Simulation summary

tetragonal ordered CaIn₀.₈Al₀.₂ (P4/mmm) was studied in r²SCAN, where its elastic constant (C11) equals 51.5 GPa, its elastic constant (C12) equals 30.6 GPa, its elastic constant (C13) equals 32.3 GPa, its elastic constant (C33) equals 49.8 GPa, its elastic constant (C44) equals 42.2 GPa and its elastic constant (C66) equals 41.9 GPa. BaSrCdSbP (Cmc21) was studied in r²SCAN+rVV10, where its electron density of states mass equals 0.22 m_e, its effective density of conduction states at 300 K equals 2.6e+18 per cm³, its distance to the next conduction band equals 0.44 eV, its hole mass equals 0.44 m_e, its hole density of states mass equals 0.62 m_e and its effective density of valence states at 300 K equals 1.2e+19 per cm³. hexagonal ZrTiCSe (P6̄m2) was studied in r²SCAN, where its interband ε2 (0.5 eV) equals 45, its interband ε2 (0.75 eV) equals 42, its interband ε2 (1 eV) equals 36, its interband ε2 (1.25 eV) equals 26, its interband ε2 (1.5 eV) equals 19 and its interband ε2 (2 eV) equals 10. triclinic Ag₂PbP₂O₇ (P1̄) was studied in r²SCAN, where its electrons per atom (filled shells, P 3p) equals 1.1, its band centre from the valence band top (filled shells, P 3p) equals -5.89 eV, its electrons per atom (filled shells, O 2p) equals 5.0 and its band centre from the valence band top (filled shells, O 2p) equals -3.66 eV.